Computed values

- rhombohedral Y₃AlN₄ in R3m, No. 160, at the lattice parameters of In₃AlN₄: GGA-PBEsol wavenumber of the lowest-lying optical phonon at the Brillouin zone centre (negative if imaginary) -37.56 cm⁻¹
- Hf2WIn in P4/mmm: PET-OMat-S (machine-learned potential) wavenumber of the lowest-lying optical phonon at the Brillouin zone centre (negative if imaginary) 90.58 cm⁻¹
- trigonal NaInRuH₆ in P312, No. 149: r²SCAN wavenumber of the lowest-lying optical phonon at the Brillouin zone centre (negative if imaginary) 108.8 cm⁻¹, mean electronic dielectric constant ε_∞ 4.399, directionally averaged long-wavelength refractive index 2.098, n_e − n_o -0.553
- monoclinic NbV₃Pd₈ in C2/m, No. 12: PET-MAD-S 1.6 (machine-learned potential) wavenumber of the lowest-lying optical phonon at the Brillouin zone centre (negative if imaginary) 100.1 cm⁻¹
- L11 PtCu, +1.5% biaxial strain parallel to (11-20): PET-OMAD-S (machine-learned potential) wavenumber of the lowest-lying optical phonon at the Brillouin zone centre (negative if imaginary) 99.36 cm⁻¹
- orthorhombic MgCd₂Te₃ in Cmc2₁, No. 36, at the lattice parameters of MgHg₂Te₃: GGA-PBEsol wavenumber of the lowest-lying optical phonon at the Brillouin zone centre (negative if imaginary) 29.62 cm⁻¹
- tetragonal CaCo₂Ge₂ in I4/mmm, No. 139: rev-vdW-DF2 wavenumber of the lowest-lying optical phonon at the Brillouin zone centre (negative if imaginary) 173.1 cm⁻¹
- tetragonal Sr₃AsFBr₂ in P4/mmm, No. 123: r²SCAN wavenumber of the lowest-lying optical phonon at the Brillouin zone centre (negative if imaginary) -156.4 cm⁻¹, mean electronic dielectric constant ε_∞ 3.916, directionally averaged long-wavelength refractive index 1.979
- tetragonal Al₅P₂AsN₂ in I-4m2, No. 119, under an applied pressure of 1.5 GPa: LDA wavenumber of the lowest-lying optical phonon at the Brillouin zone centre (negative if imaginary) 72.88 cm⁻¹, mean electronic dielectric constant ε_∞ 8.082, directionally averaged long-wavelength refractive index 2.843, n_e − n_o 0.098
- orthorhombic Ag₂Al in Cmmm, No. 65: GGA-PBEsol wavenumber of the lowest-lying optical phonon at the Brillouin zone centre (negative if imaginary) 71.73 cm⁻¹
- tetragonal AuMg₄ in I4/mmm, No. 139: GGA-PBEsol wavenumber of the lowest-lying optical phonon at the Brillouin zone centre (negative if imaginary) 80.61 cm⁻¹
- K2LiP in R3m: GGA-PBEsol wavenumber of the lowest-lying optical phonon at the Brillouin zone centre (negative if imaginary) 105.2 cm⁻¹
- Ti2PdSb3 in P-4m2: HSE06 wavenumber of the lowest-lying optical phonon at the Brillouin zone centre (negative if imaginary) 51.47 cm⁻¹
- rhombohedral Cd₂Zn₃Se₄Te in R3m, No. 160: SevenNet-0 (machine-learned potential) wavenumber of the lowest-lying optical phonon at the Brillouin zone centre (negative if imaginary) 24.55 cm⁻¹
- monoclinic CdSnS₂ in C2/m, No. 12, +2.4% biaxial strain parallel to (001): N12 wavenumber of the lowest-lying optical phonon at the Brillouin zone centre (negative if imaginary) -50.89 cm⁻¹
- monoclinic Zr₂CoNi in P2₁/m, No. 11, +0.5% biaxial strain parallel to (001): GGA-PBEsol wavenumber of the lowest-lying optical phonon at the Brillouin zone centre (negative if imaginary) 91.54 cm⁻¹
- Heusler Co₂MnGa, +1% biaxial strain parallel to (111): HSE06 (remark: doubtful) wavenumber of the lowest-lying optical phonon at the Brillouin zone centre (negative if imaginary) 170.0 cm⁻¹
- Ba3Sc2O7 in I4/mmm: r²SCAN wavenumber of the lowest-lying optical phonon at the Brillouin zone centre (negative if imaginary) 66.66 cm⁻¹
- WP2 in C2/m, -1.5% uniaxial strain along [100]: PET-MAD-S 1.6 (machine-learned potential) wavenumber of the lowest-lying optical phonon at the Brillouin zone centre (negative if imaginary) 124.9 cm⁻¹
- cubic Sr₃GaO in Pm-3m, No. 221: r²SCAN wavenumber of the lowest-lying optical phonon at the Brillouin zone centre (negative if imaginary) 74.94 cm⁻¹
- rhombohedral CrSnS₂ in R-3m, No. 166: r²SCAN (remark: not the ground state) wavenumber of the lowest-lying optical phonon at the Brillouin zone centre (negative if imaginary) 21.68 cm⁻¹
- CuPtSb in F-43m: PET-MAD-S 1.6 (machine-learned potential) wavenumber of the lowest-lying optical phonon at the Brillouin zone centre (negative if imaginary) 133.6 cm⁻¹
- orthorhombic CoGe in Pnma, No. 62, under biaxial strain of -3% in the (010) plane, other dimensions fixed: GGA-PBEsol wavenumber of the lowest-lying optical phonon at the Brillouin zone centre (negative if imaginary) 116.0 cm⁻¹
- tetragonal Ti₄TaCo₃ in P4/mmm, No. 123: PET-OMat-S (machine-learned potential) wavenumber of the lowest-lying optical phonon at the Brillouin zone centre (negative if imaginary) 65.87 cm⁻¹
- orthorhombic ZrMoS₄ in Pmmn, No. 59, under uniaxial strain of +3.6% in the [100] direction, other dimensions fixed: rVV10 wavenumber of the lowest-lying optical phonon at the Brillouin zone centre (negative if imaginary) 22.73 cm⁻¹
- orthorhombic HfPb₂GeO₈ in Cmmm, No. 65: PET-OMAD-S (machine-learned potential) wavenumber of the lowest-lying optical phonon at the Brillouin zone centre (negative if imaginary) 56.10 cm⁻¹, lattice thermal conductivity at 300 K, averaged over x, y and z 6.799 W/(m K), mean phonon thermal conductivity κ_ph at 300 K, excluding phonon-isotope scattering 6.824 W/(m K)
- Rh2O3(II)-type Ga₂O₃, under biaxial strain of +2% in the (100) plane, other dimensions fixed: r²SCAN wavenumber of the lowest-lying optical phonon at the Brillouin zone centre (negative if imaginary) 124.1 cm⁻¹, mean electronic dielectric constant ε_∞ 4.344, directionally averaged long-wavelength refractive index 2.084 [experimental value: unstrained Ga2O3 (β, C2/m): electronic permittivity 3.6, refractive index 1.95 (at 800 nm, approximate, anisotropy very small)]
- InSbO4 in Cmcm, on the lattice of InAsO4: MACE-MPA-0 (machine-learned potential) wavenumber of the lowest-lying optical phonon at the Brillouin zone centre (negative if imaginary) 90.67 cm⁻¹
- rhombohedral Au₂SnBr₆ in R-3, No. 148, under an applied pressure of 4 GPa: SevenNet-0+D3(BJ) (machine-learned potential) wavenumber of the lowest-lying optical phonon at the Brillouin zone centre (negative if imaginary) 21.67 cm⁻¹
- orthorhombic MgScTiCSn in Pmmm, No. 47, +0.75% [010] uniaxial strain: HSE03 wavenumber of the lowest-lying optical phonon at the Brillouin zone centre (negative if imaginary) 124.5 cm⁻¹
- Na2ZnGeS3Te in Cm, on the lattice of Ag2ZnGeS3Te: SevenNet-0 (machine-learned potential) wavenumber of the lowest-lying optical phonon at the Brillouin zone centre (negative if imaginary) 21.41 cm⁻¹
- SnSi4Ge2C in Cm, -4.5% biaxial strain in the (001) plane, other dimensions held: PET-OMat-S (machine-learned potential) wavenumber of the lowest-lying optical phonon at the Brillouin zone centre (negative if imaginary) 37.18 cm⁻¹